Calculated properties

Within r2SCAN, tungsten disilicide (WSi<sub>2</sub>) [I4/mmm, tetragonal] (C11b, shear along [1-11] on (110) superimposed on a constant 4 GPa hydrostatic pressure, remaining stresses relaxed, stress and strain zeroed at the hydrostatic state) is found to have a length of the most stretched Si–Si bond at 0% shear strain of 2.611 Å, a length of the most stretched Si–Si bond at 1.4% shear strain of 2.627 Å, a length of the most stretched Si–Si bond at 3.5% shear strain of 2.653 Å, a length of the most stretched Si–Si bond at 7% shear strain of 2.699 Å, a length of the most stretched Si–Si bond at 10.5% shear strain of 2.749 Å and a length of the most stretched Si–Si bond at 14% shear strain of 2.801 Å.
Within r2SCAN, an ordered alloy with B on 1 of 8 Si sites in silicon (Si) [Fd-3m, cubic] (Si<sub>7</sub>B (P-43m), uncharged cell, pure shear stress on (111) along [11-2], other stresses zero) is found to have a length of the most stretched Si–Si bond at 36.8% shear strain of 2.560 Å and a length of the most stretched Si–Si bond at 38.5% shear strain of 3.117 Å.